DFT results

Rh2Zn3 (No. 83) by DFT-r2SCAN => absorption of a small sphere in water (400 to 700 nm) 19 μm²/μm³, absorption of a small sphere in water (700 to 1350 nm) 5.4 μm²/μm³
Mg2Rh5AlSi2 (No. 127) by DFT-r2SCAN => absorption of a small sphere in water (400 to 700 nm) 20 μm²/μm³, absorption of a small sphere in water (700 to 1350 nm) 5.4 μm²/μm³
Ni3Ge (No. 225) by DFT-r2SCAN => absorption of a small sphere in water (400 to 700 nm) 24 μm²/μm³, absorption of a small sphere in water (700 to 1350 nm) 6.6 μm²/μm³
Pd6Ag5Sb (No. 71) by DFT-r2SCAN => absorption of a small sphere in water (400 to 700 nm) 23 μm²/μm³, absorption of a small sphere in water (700 to 1350 nm) 5.1 μm²/μm³
Sc6AsP3S2 (No. 12) by DFT-r2SCAN => absorption of a small sphere in water (400 to 700 nm) 12 μm²/μm³, absorption of a small sphere in water (700 to 1350 nm) 14 μm²/μm³
BaPt3Al2 (No. 191) by DFT-r2SCAN => absorption of a small sphere in water (400 to 700 nm) 31 μm²/μm³, absorption of a small sphere in water (700 to 1350 nm) 3.8 μm²/μm³
MgAuAl2 (No. 63) by DFT-r2SCAN => absorption of a small sphere in water (400 to 700 nm) 10 μm²/μm³, absorption of a small sphere in water (700 to 1350 nm) 5.1 μm²/μm³
RhIn6Sb2 (P-62m) by r2SCAN+rVV10 => absorption of a small sphere in water (400 to 700 nm) 11 μm²/μm³, absorption of a small sphere in water (700 to 1350 nm) 2.9 μm²/μm³
Zn3Sn (No. 2) by DFT-r2SCAN => absorption of a small sphere in water (400 to 700 nm) 5.6 μm²/μm³, absorption of a small sphere in water (700 to 1350 nm) 2.0 μm²/μm³
ErNiAl4 (No. 63) by DFT-r2SCAN => absorption of a small sphere in water (400 to 700 nm) 12 μm²/μm³, absorption of a small sphere in water (700 to 1350 nm) 4.6 μm²/μm³
Sc6CoRu (No. 139) by DFT-r2SCAN => absorption of a small sphere in water (400 to 700 nm) 16 μm²/μm³, absorption of a small sphere in water (700 to 1350 nm) 7.1 μm²/μm³
ScHfN2 (No. 123) by DFT-r2SCAN => absorption of a small sphere in water (400 to 700 nm) 46 μm²/μm³, absorption of a small sphere in water (700 to 1350 nm) 2.3 μm²/μm³